DFT results

[MACE-MPA-0 (machine-learned potential)] AlCu in R-3m, (11-20) surface, 9.6 Å film: surface energy = 1.08 J m-2